First-principles data

[r2SCAN+D3(BJ)] UNI in P4/nmm: maximum site-projected spin moment = 1.618 μ_B
[CAM-B3LYP] YO2 in C2/m: calculated bandgap = 9.27 eV
[WC] AlPd3 in #127 (remark: doubtful: it includes the strain energy of another functional's geometry): heat of formation = -0.64 eV atom⁻¹
[r2SCAN] BiRuV in #216: frequency of the lowest Γ-point optical mode (negative values denote imaginary frequencies) = 168.7 1/cm, birefringence (ne − no) = 0.000
[r2SCAN] Ag4TiTe4 in I-42m: atomic volume = 29.4 Å³ per atom
[PBEsol] BiSbO3 in #33, +3% uniaxial strain along [100], other dimensions held: energy relative to the unstrained structure = 3.364 meV per atom, applied uniaxial stress (σ > 0 for tension) = 2.107 GPa
[PBEsol] Ir3Ru2NiSc6 in #12, +3% uniaxial strain along [010] (remark: without LO-TO splitting): highest phonon wavenumber at q = 0 (without LO–TO splitting) = 288 1/cm
[LDA] RuPdP in F-43m: DOS near EF (about ±0.2 eV) = 0.382 states/eV per atom, mean magnitude of the group velocity on the Fermi surface = 7.320 10⁵ m/s